{"compound": "orthorhombic GaZn₂CuBa", "space_group": "Imm2, no. 44", "method": "hybrid DFT (HSE06)", "electronic DOS in a window of about ±0.2 eV centered on the Fermi energy [states/eV per atom]": 0.370}
{"compound": "IrRu", "space_group": "Pm-3m", "method": "WC", "electronic DOS in a window of about ±0.2 eV centered on the Fermi energy [states/eV per atom]": 2.025, "mean carrier speed at the Fermi energy [10⁵ m/s]": 3.079, "degree of spin polarisation around E_F [%]": 9.10, "maximum local spin moment [μ_B]": 0.368}
{"compound": "cubic Ag₇Ir", "space_group": "Fm3̄m, no. 225", "method": "optB86b-vdW", "volume [Å3/atom]": 16.6}
{"compound": "hexagonal SnZrScN", "space_group": "P6₃mc, no. 186", "method": "MACE-MPA-0 (machine-learned potential)", "elastic modulus C44 [GPa]": 81.14, "polycrystalline Poisson's ratio ν (Hill average)": 0.263, "aggregate compressional wave velocity V_P [km s⁻¹]": 6.042, "v_t (polycrystal) [km s⁻¹]": 3.428, "Θ_D (elastic) [K]": 439.3}
{"compound": "trigonal Sr₃S₂Se", "space_group": "P3̄m1, no. 164", "method": "DFT (LDA)", "electron band mass [m₀]": 0.38}
{"compound": "rhombohedral ordered Ba₀.₅Sr₀.₅SO₃", "space_group": "R3̄, no. 148", "method": "r2SCAN+D4", "ΔE_f [eV atom⁻¹]": -2.33}
{"compound": "Y2ScInO", "space_group": "P4/mmm", "method": "hybrid DFT (HSE06)", "electronic DOS in a window of about ±0.2 eV centered on the Fermi energy [states/eV per atom]": 0.600}
{"compound": "orthorhombic SnZn₂Hf₂", "space_group": "Cmmm, no. 65", "method": "hybrid DFT (HSE06)", "bulk modulus [GPa]": 113}